Simulation summary

Calculations on the reaction Hf* + 4 F* + Hacnac(g) → Hf vacancy + HfF3(acnac)(g) + HF(g) (acnac = 4-iminopent-2-en-2-olate) at a top Hf atom (originally bonded to 6 F; already out on the surface, 6.3 Å from its lattice site) on surface-fluorinated monoclinic HfO2(-111) (F coverage: 18.3 atoms/nm²) (with surface reconstruction, 1.31 nm² surface cell) with rev-vdW-DF2//r2SCAN+rVV10 (remark: r2SCAN+rVV10 missed its lab check on which materials etch; the surface has many rebuilt forms, and lower ones may exist; the surface is metastable, as it has a lower form) yield an overall energy of reaction per atom etched of 1.87 eV.

With G0W0@ωB97X-D3(BJ)//ωB97X-D3(BJ), we obtain for gaseous Zr(vinyl)4 (name: tetravinylzirconium) (remark: not checked against measurements) a binding energy of the occupied level numbered 7 from the HOMO, degenerate sets counted once of 13.9 eV, a binding energy of the occupied level numbered 8 from the HOMO, degenerate sets counted once of 15.5 eV, a binding energy of the occupied level numbered 9 from the HOMO, degenerate sets counted once of 18.3 eV, a binding energy of the occupied level numbered 10 from the HOMO, degenerate sets counted once of 18.5 eV, a binding energy of the occupied level numbered 11 from the HOMO, degenerate sets counted once of 23.8 eV and a binding energy of the occupied level numbered 12 from the HOMO, degenerate sets counted once of 36.2 eV.

With r2SCAN molecular dynamics, we obtain for the recoil ejection of Hf from the surface of hydroxylated m-HfO2(001) (7.6 bridging OH nm⁻²) (PKA: Hf with 6 Hf–O bonds to the surface, depth from topmost atom: 1.70 Å, direction: outward normal, cell: 1.06 nm², temperature: 0 K) (remark: not checked against measurements; may be off, as the trajectory didn't conserve energy well) a residual outward E_trans of escaped HfO(OH)2 (est., E_recoil = 12.63 eV) of 0.27 eV.

Calculations on the gas-phase silylation Ir(hfac)(CO)2 + Si2H6 → Ir(SiH3)(CO)2 + SiH3OC(CF3)(CHC(CF3)(O)) (hfac: hexafluoroacetylacetonate) with transition-state theory with Eckart tunneling on ωB97M-V//ωB97X-D3(BJ) (remark: not checked against measurements) yield a log10 rate constant (cm3 molecule-1 s-1, 100 °C, high-P limit) of -25.1, a log10 rate constant (cm3 molecule-1 s-1, 200 °C, high-P limit) of -23.0, a log10 rate constant (cm3 molecule-1 s-1, 300 °C, high-P limit) of -21.5 and a log10 rate constant (cm3 molecule-1 s-1, 400 °C, high-P limit) of -20.5.

With r2SCAN, we obtain for an Ni atom dissolved interstitially in amorphous SiOCN with 11% H content (+2 charge state, Fermi level at the middle of the gap, averaged over supercells using the most stable site in each) (remark: not checked against measurements; the glass is a bond-switching model) an incorporation energy with respect to bulk Ni of 4.29 eV and an incorporation energy relative to an isolated Ni atom of -0.30 eV.

With PBEsol, we obtain for the band of the symmetric Ir-C stretch of CH bonded to two C and Ir (one mode per cell) at the reacting site before the step C5H5* + H* → CpH (earlier: CpH dissociates at a bond to H) on adsorbate-free Ir(111) (1.0 nm² per periodic cell) a mean length of the bonds involved in the stretch of 2.184 angstrom.

With r2SCAN, we obtain for a Ga atom (bonded to 4 O; 3.01 Å from the defect) at interstitial H (charge +1; as a hydroxyl; nearest metals Ga at 2.5 Å, Zn at 2.5 Å, Zn at 2.8 Å, Ga at 3.0 Å and Zn at 3.3 Å) in amorphous GaZnO_x (Ga/Zn = 1/2) (remark: such values missed their lab check; a learned potential made the glass; includes a lasting rearrangement of the glass) a ⁷¹Ga QCC (C_Q) of -8.3 MHz and an EFG tensor asymmetry of 0.62.

With RPBE-D3//r2SCAN+rVV10, we obtain for GaMe3 adsorbed on bare 4H-SiC(11-20) (coverage 0.93 per nm², reacted: split into GaC2H6 (on C) and CH3 (on Si), 1 Ga-C bond opened) (remark: the same calculation in r2SCAN+rVV10 missed its lab check; other products may be lower) an energy of reactive adsorption from the gas phase, negative for exothermic adsorption of -2.99 eV.

With RPBE on r2SCAN+rVV10 geometries, we obtain for a shorted thin-film capacitor of wurtzite-structured Al0.67Sc0.33N(0001) with Ti-terminated TiN(111) as top and bottom electrodes (8 cation planes thick, ordered alloy with zigzag chains of the rarer cation, rock-salt TiN strained to fit the film, single domain, with In in place of all the outermost cations at its top interface) (remark: not checked against measurements; the electrode is strained by up to 5.6%; an interface reacted) a shift in the average of the top and bottom electron barriers on switching the polarization from down to up of -0.89 eV and an energy difference between polarization states (up minus down) of -1.48 J m⁻².

Calculations on an O3≡Ge• dangling bond near the GeO2/Ge(001) interface (3.7 Å into the amorphous GeO2 from interface 2, total charge 0, reaction: Ge• + H2O → Ge-OH + H) with HISS (remark: one path at one site in one model; the released atom ends up bonded, not free; not checked against measurements) yield a transition-state energy relative to the isolated neutral dangling bond and gas-phase H2O of 1.58 eV and an EFS − E(DB⁰) − E(H2O, gas) of -0.15 eV.

Calculations on gaseous AlCl3(C2H4) (name: trichloro(ethylene)aluminium) with binary-encounter-Bethe (BEB) theory on G0W0 levels//ωB97X-D3(BJ) (remark: not checked against measurements) yield a total electron-impact ionization cross section at 100 eV of 17.2 Å², a total electron-impact ionization cross section at 200 eV of 13.2 Å², a total electron-impact ionization cross section at 500 eV of 7.54 Å² and a total electron-impact ionization cross section at 1000 eV of 4.51 Å².

Calculations on H3PO4-induced Ta–N bond rupture in the oxidized tantalum nitride surface model TaO(OH)2-NHTaO(OH)2 under aqueous conditions (+3 explicit H₂O, c(etchant) = 1 mol/L, metal first coordinates the entering group, alternative to the most favorable path found) with ωB97M-V/SMD//B3LYP-D4 (remark: this method missed its lab check; the metal has fewer neighbors than in many solids, so may react far more easily than its film; the metal may hold too few waters; ωB97M-V's barriers on metals are below measured ones; forms with a further bridge, which can be much lower, were left out) yield a largest free energy barrier at 25 °C measured from the reactants or any preceding minimum of 57.4 kJ mol⁻¹.

Calculations on the third transition state in the aqueous cleavage of the Si-Si bond of SiF-Si across the dimer of a nine-atom cage cut from Si(100) and capped with H (a cluster model of silicon) by water (3 further explicit waters, in pure water, associative path; at this point: 2 H transfers) with B3LYP-D4/C-PCM yield a length of the Si–Si bond to the leaving group of 3.941 angstrom and an imaginary-mode frequency νi (magnitude) of 966 cm⁻¹.

Calculations on an O atom (bonded to 3 In; 3.00 Å from the defect) at an O vacancy holding one H (charge -1; as H on metal; the missing O was bonded to 2 In and 2 Ga; nearest metals Ga at 2.3 Å, In at 2.3 Å, Ga at 2.5 Å, In at 2.7 Å and Ga at 2.8 Å) in amorphous InGaO_x (In/Ga = 1/1) with r2SCAN (remark: such values missed their lab check; a learned potential made the glass; it may ionize in a larger cell; metals trap two of the electrons, and in HSE06 such forms are almost never as stable as charge +1) yield a ¹⁷O quadrupole coupling C_Q (eQV_zz/h) of 4.13 MHz and an EFG tensor asymmetry of 0.66.

Calculations on C2H5SH* on clean IrO2(110) (coverage 0.83 per nm², reacted: split into C2H5S (on Ir) and H (on O), 1 S-H bond opened) with r2SCAN+rVV10 (remark: this method missed its lab check; the thin slab distorts; other products may be lower) yield an energy of reactive adsorption from the gas phase, negative for exothermic adsorption of -3.81 eV.

With r2SCAN on HSE06 geometries, we obtain for Zr on In's site next to interstitial O in bixbyite In2O3 (Ia-3) (charge 0, spin 1/2, on the In site with 6 O at a mean 2.19 Å, about C1 symmetry, nucleus: In with 6 O at 2.10 to 2.23 Å, 2.1 Å from the atom with the most spin) (remark: this charge is never the stable one) a ¹¹⁵In nuclear quadrupole coupling constant of 179 MHz and a ∫(ρ↑ − ρ↓) dV over the atom's Voronoi cell of -0.005 electrons.